According to PET-OMAD-S (machine-learned potential), Re2S3Se [P3m1] (remark: doubtful: it includes the strain energy of another functional's geometry) has a formation energy from the elements of -0.3 eV atom⁻¹. According to PBE, TiTaCu₂ [Pmm2] has a formation energy from the elements of 0.2 eV atom⁻¹. According to PBE, PbHgTe₂ [R3̄m] has a formation energy from the elements of -0.3 eV atom⁻¹. At the MACE-MPA-0 (machine-learned potential) level, ordered Ba₀.₅Sr₀.₅HfO₃ [P4₂/mcm] shows a formation energy from the elements of -3.5 eV atom⁻¹. At the PBE level, CdPbSeTe [R3m] shows a formation energy from the elements of -0.4 eV atom⁻¹. At the PBE level, AuAgGa₂ [Fm3̄m] shows a formation energy from the elements of 0.0 eV atom⁻¹. According to LDA, AgCu5Cl6 [P3m1] has a formation energy from the elements of -0.5 eV atom⁻¹. At the r2SCAN level, ordered ScTa₀.₅Nb₀.₅O₄ [C2] shows a formation energy from the elements of -3.4 eV atom⁻¹. At the PBE level, Pb4Te3Se [R3m] (remark: doubtful: it includes the strain energy of another functional's geometry) shows a formation energy from the elements of -0.4 eV atom⁻¹. According to LDA, BaAu₃Ga₄ [P4/mmm] (remark: doubtful: it includes the strain energy of another functional's geometry) has a formation energy from the elements of -0.5 eV atom⁻¹. According to MACE-MPA-0 (machine-learned potential), Mo₆Cr₇ [R3̄m] has a formation energy from the elements of 0.1 eV atom⁻¹. According to LAK, HfSeTe [P3m1] (remark: doubtful: it includes the strain energy of another functional's geometry) has a formation energy from the elements of -1.1 eV atom⁻¹.